Simulation summary

According to HSE06 hybrid DFT, hexagonal CdS (P6₃/mmc) has a calculated minimum direct energy gap of 1.787 eV. Experiment gives CdS (P63mc) a band gap of 2.4 eV (bulk).
According to GGA-PBE, tetragonal Pb₂HfTiO₆ (P4mm) has a calculated minimum direct energy gap of 2.785 eV.
At the HSE06@PBE level, α-Zn₃P₂ (P4₂/nmc) ((001) in-plane biaxial strain of +2%) shows a calculated minimum direct energy gap of 0.563 eV. Measurements on unstrained Zn3P2 (tetragonal, P42/nmc) find a band gap of 1.5 eV (direct).
According to GFN1-xTB (tight binding), Ge2Si3 (R-3m) has a calculated minimum direct energy gap of 0.682 eV.
At the HSE06 hybrid DFT level, trigonal YGaN₂ (P3m1) (+2.4% equibiaxial strain in (0001), other strain components zero) shows a calculated minimum direct energy gap of 1.896 eV.
According to mBJ, trigonal Al₃PAs₂ (P3m1) (cell parameters taken from Ga₃PAs₂) has a calculated minimum direct energy gap of 2.998 eV.
According to SCAN, cubic K₂SeBr₆ (Fm3̄m) has a calculated minimum direct energy gap of 2.247 eV.
According to PBE+D3, monoclinic GeSi₂N₄ (Pm) (+3% axial strain in the [010] direction) has a calculated minimum direct energy gap of 3.585 eV.
At the HSE06@PBE level, PbZrO3 (I4/m) shows a calculated minimum direct energy gap of 3.527 eV.
According to GW (G0W0 from PBE), BaZrO3 (Pm-3m) (on the lattice of BaTiO3) has a calculated minimum direct energy gap of 4.971 eV. When unstrained BaZrO3 (cubic perovskite, Pm-3m) is measured, the smallest direct gap is 5.3 eV (Gamma-Gamma).
According to HSE06@PBE, orthorhombic Sn₂SiGeO₈ (Cmmm) (under 8 GPa pressure) has a calculated minimum direct energy gap of 3.740 eV.
According to DFT-LDA, a sheet of SnO has a calculated minimum direct energy gap of 2.882 eV.
According to GW (G0W0 from PBE), cubic AlAs has a calculated minimum direct energy gap of 2.465 eV. When AlAs (F-43m) is measured, the smallest direct gap is 3.1 eV (zincblende, low temperature).
At the HSE06@PBE level, Pb3Sn3WO12 (R3) shows a calculated minimum direct energy gap of 3.602 eV.
At the HSE06@PBE level, a sheet of PbO shows a calculated minimum direct energy gap of 3.545 eV.
At the GGA-PBE level, rhombohedral Na₂ClBr (R3̄m) shows a calculated minimum direct energy gap of 4.024 eV.